Simulation summary

compound & case & theory & remark & result \\
\hline
amorphous In-Ga-Zn-O (In:Ga:Zn = 1:2:1) & O atom (bonded to 1 In, 1 Ga and 1 Zn; 2.41 Å from the defect) at an O vacancy holding two H (charge +2; as one H on metal and a hydroxyl; the missing O was bonded to 2 In, 1 Ga and 1 Zn; nearest metals Zn at 2.0 Å, Ga at 2.1 Å, In at 2.5 Å, In at 2.9 Å and Ga at 3.2 Å) & DFT-r2SCAN & such values missed their lab check; a learned potential made the glass & quadrupole coupling C_Q of ¹⁷O 5.54 MHz; field-gradient asymmetry η 0.87 \\
amorphous In-Ga mixed oxide with a molar In-to-Ga ratio of 1:1 & O atom (bonded to 1 In and 2 Ga at 1.85 to 2.09 Å) (the higher in coupling of 2 such), no defects, quench #4 & HSE06 on r2SCAN geometries & such values missed their lab check; a learned potential made the glass & quadrupole coupling C_Q of ¹⁷O 5.38 MHz \\
amorphous In-Ga-Zn-O (In:Ga:Zn = 1:3:2) & O atom (bonded to 2 Ga and 1 Zn; 2.66 Å from the defect) at an O vacancy holding one H (charge +1; as H on metal; the missing O was bonded to 2 In, 1 Ga and 1 Zn; nearest metals In at 2.1 Å, In at 2.2 Å, Ga at 2.2 Å, Zn at 2.6 Å and Zn at 3.6 Å) & LAK on r2SCAN geometries & such values missed their lab check; a learned potential made the glass & quadrupole coupling C_Q of ¹⁷O -2.86 MHz \\
amorphous In-Ga-Zn-O (In:Ga:Zn = 2:2:1) & O atom (bonded to 2 In, 1 Ga and 1 Zn; to 1 In, 1 Ga and 1 Zn without the defect; 3.74 Å from the defect) at interstitial H (charge +1; as a hydroxyl; nearest metals In at 2.3 Å, Ga at 2.6 Å, In at 2.6 Å, In at 2.7 Å and Ga at 2.9 Å) & DFT-r2SCAN & such values missed their lab check; a learned potential made the glass & quadrupole coupling C_Q of ¹⁷O 2.81 MHz; field-gradient asymmetry η 0.88 \\
amorphous In-Ga oxide (In:Ga = 2:1) & O atom (bonded to 1 In and 2 Ga at 1.83 to 2.17 Å), defect-free, quenched sample 1 & LAK on r2SCAN geometries & such values missed their lab check; a learned potential made the glass & quadrupole coupling C_Q of ¹⁷O 5.54 MHz \\
amorphous In-Ga-Zn-O (In:Ga:Zn = 1:1:4) & O atom (bonded to 1 In and 2 Zn; to 1 In and 3 Zn without the defect; 2.49 Å from the defect) at an O vacancy holding one H (charge +1; as H on metal; the missing O was bonded to 1 Ga and 3 Zn; nearest metals Ga at 1.7 Å, Zn at 1.9 Å, Zn at 2.5 Å, Zn at 2.6 Å and Zn at 3.2 Å) & HSE06 on r2SCAN geometries & such values missed their lab check; a learned potential made the glass; includes a lasting rearrangement of the glass & quadrupole coupling C_Q of ¹⁷O 5.01 MHz \\
amorphous Ga-Zn mixed oxide with a molar Ga-to-Zn ratio of 5:1 & O atom (bonded to 2 Ga and 1 Zn; 2.48 Å from the defect) at interstitial H (charge -1; as a hydroxyl; nearest metals Ga at 2.3 Å, Ga at 2.4 Å, Ga at 2.4 Å, Ga at 2.9 Å and Ga at 3.0 Å) & LAK on r2SCAN geometries & such values missed their lab check; a learned potential made the glass; metals trap two of the electrons, and in HSE06 such forms are almost never as stable as charge +1 & quadrupole coupling C_Q of ¹⁷O 4.75 MHz \\
reduced-density amorphous InGaZnO$_4$ (ρ = 5.24 g cm⁻³) & O atom (bonded to 2 In and 1 Zn at 1.93 to 2.15 Å), no defects, quench #3 & LAK on r2SCAN geometries & such values missed their lab check; a learned potential made the glass & quadrupole coupling C_Q of ¹⁷O 4.24 MHz \\